According to SevenNet-0 (machine-learned potential), Al2InGaO6 (R3) (+2% biaxial strain in the (0001) plane, other dimensions held) has an energy relative to the unstrained cell of 11.96 meV/atom and a mean in-plane stress, positive in tension of 9.198 GPa.
According to MACE-MPA-0 (machine-learned potential), L10 AlTi (uniaxial strain ∥ [100]: -2%) has an energy relative to the unstrained cell of 3.540 meV/atom and a uniaxial stress, positive in tension of -3.557 GPa.